Simulation summary

Within DFT (r2SCAN), Ca3Rh2 [R-3] is found to have a Rh 4d electron count per atom (filled states) of 9.0 and an occupied Rh 4d band center relative to the Fermi level of -1.50 eV.

Within DFT (r2SCAN), orthorhombic CoPd2S2 [No. 72] is found to have a Co 3d electron count per atom (filled states) of 7.8, an occupied Co 3d band center relative to the Fermi level of -2.42 eV, a Pd 4d electron count per atom (filled states) of 9.1, an occupied Pd 4d band center relative to the Fermi level of -3.14 eV, a S 3p electron count per atom (filled states) of 4.4 and an occupied S 3p band center relative to the Fermi level of -5.55 eV.

Within DFT (r2SCAN), orthorhombic Fr4Mg3H10 [No. 64] is found to have a H 1s electron count per atom (filled states) of 1.7 and an occupied H 1s band center relative to the valence band maximum of -1.37 eV.

monoclinic CaLaCoNbO6 [No. 7] was studied in r2SCAN+U, where its La 5d electron count per atom (filled states) equals 1.2, its occupied La 5d band center relative to the valence band maximum equals -3.38 eV, its La 4f electron count per atom (filled states) equals 0.2, its occupied La 4f band center relative to the valence band maximum equals -2.31 eV, its Co 3d electron count per atom (filled states) equals 7.2 and its occupied Co 3d band center relative to the valence band maximum equals -2.49 eV.

tetragonal Ti5Si4 [No. 92] was studied in DFT (r2SCAN), where its Ti 3d electron count per atom (filled states) equals 3.0, its occupied Ti 3d band center relative to the Fermi level equals -1.66 eV, its Si 3p electron count per atom (filled states) equals 3.1 and its occupied Si 3p band center relative to the Fermi level equals -3.15 eV.

Within r2SCAN+rVV10, cubic cesium hexachloropalladate(IV) (Cs2PdCl6) [No. 225] is found to have a Cs 5p electron count per atom (filled states) of 6.0, an occupied Cs 5p band center relative to the valence band maximum of -5.54 eV, a Pd 4d electron count per atom (filled states) of 8.2, an occupied Pd 4d band center relative to the valence band maximum of -3.28 eV, a Cl 3p electron count per atom (filled states) of 5.4 and an occupied Cl 3p band center relative to the valence band maximum of -1.25 eV.

monoclinic ZnVO3F [No. 11] was studied in DFT (r2SCAN), where its Zn 3d electron count per atom (filled states) equals 9.9, its occupied Zn 3d band center relative to the valence band maximum equals -3.94 eV, its V 3d electron count per atom (filled states) equals 2.9, its occupied V 3d band center relative to the valence band maximum equals -3.32 eV, its O 2p electron count per atom (filled states) equals 4.8 and its occupied O 2p band center relative to the valence band maximum equals -2.43 eV.

Within r2SCAN+rVV10, Sr5Sb2O2 [Ima2] is found to have a Sb 5s electron count per atom (filled states) of 1.8, an occupied Sb 5s band center relative to the valence band maximum of -7.92 eV, a Sb 5p electron count per atom (filled states) of 5.0, an occupied Sb 5p band center relative to the valence band maximum of -1.03 eV, an O 2p electron count per atom (filled states) of 5.4 and an occupied O 2p band center relative to the valence band maximum of -2.66 eV.

monoclinic Y6P2Se3S [No. 12] was studied in DFT (r2SCAN), where its Y 4d electron count per atom (filled states) equals 2.1, its P 3p electron count per atom (filled states) equals 3.9, its occupied P 3p band center relative to the Fermi level equals -3.56 eV, its Se 4p electron count per atom (filled states) equals 4.7, its occupied Se 4p band center relative to the Fermi level equals -4.81 eV and its S 3p electron count per atom (filled states) equals 4.6.

Within DFT (r2SCAN), cubic Tl2ThTeO6 [No. 225] is found to have a Tl 6s electron count per atom (filled states) of 1.8, an occupied Tl 6s band center relative to the valence band maximum of -3.05 eV, a Tl 6p electron count per atom (filled states) of 0.5, an occupied Tl 6p band center relative to the valence band maximum of -3.10 eV, a Th 6d electron count per atom (filled states) of 1.5 and an occupied Th 6d band center relative to the valence band maximum of -4.17 eV.

Within DFT (r2SCAN), tetragonal HoMgSn [No. 139] is found to have a Ho 5d electron count per atom (filled states) of 2.3, an occupied Ho 5d band center relative to the Fermi level of -1.80 eV, a Sn 5s electron count per atom (filled states) of 1.4, an occupied Sn 5s band center relative to the Fermi level of -7.52 eV, a Sn 5p electron count per atom (filled states) of 3.5 and an occupied Sn 5p band center relative to the Fermi level of -2.17 eV.

Within r2SCAN+rVV10, trigonal BaLaPd2Sb2 [No. 164] is found to have a Ba 5p electron count per atom (filled states) of 6.0, an occupied Ba 5p band center relative to the Fermi level of -13.37 eV, a La 5d electron count per atom (filled states) of 1.9, an occupied La 5d band center relative to the Fermi level of -2.28 eV, a La 4f electron count per atom (filled states) of 0.2 and an occupied La 4f band center relative to the Fermi level of -1.47 eV.